First-principles data

crystal & symmetry & case & theory & result \\
\hline
BiSb$_3$Se$_6$ & Pm & - & rVV10 & formation energy per atom -0.29 eV atom⁻¹ \\
AlB$_5$N$_6$ & P3m1 & +1.5% equibiaxial strain in (0001) & PET-OMAD-S (machine-learned potential) & orientation-averaged phonon thermal conductivity at 300 K 156.0 W/(m·K); lattice contribution to the thermal conductivity normal to the c axis at 300 K 199.9 W/(m·K); c-axis lattice thermal conductivity at 300 K 68.00 W/(m·K); mean κ$_{lat}$ of the monoisotopic crystal at T = 300 K 186.4 W/(m·K) \\
GaGe$_2$Sb & I$\bar{4}$2d & at 4.5 GPa & r2SCAN meta-GGA & lowest zone-center optical phonon frequency (negative if imaginary) 56.31 cm^-1 \\
Li$_2$TaNbO$_6$ & Imm2 & - & HSE06 hybrid DFT & electron effective mass m* 0.56 mₑ \\
TaWSe$_3$S & Pm & -1.5% equibiaxial strain in (001) & r2SCAN meta-GGA & mean density of states in a window of roughly ±0.2 eV centred on E$_F$ 0.502 states/eV per atom \\
Ge$_4$F$_4$IBr$_3$ & Cm & - & r²SCAN+rVV10 & directional harmonic mean hole mass ⟨1/m$_h$*⟩⁻¹ 1.993 mₑ; Γ-point frequency of the computational cell's topmost phonon branch 502.4 cm^-1 \\
Ti6PdSn & Pm-3 & - & DFT (PBEsol) & mean density of states in a window of roughly ±0.2 eV centred on E$_F$ 1.138 states/eV per atom; shear modulus (VRH average) 58.02 GPa; Hill Young's modulus E$_H$ 152.2 GPa; C$_{11}$ 230.9 GPa; C$_{12}$ 86.69 GPa; C$_{44}$ 50.16 GPa \\
Ga$_{2}$ZnSeSTe$_{2}$ & P1 & - & r²SCAN+D3(BJ)-ATM & electron effective mass m* 0.17 mₑ \\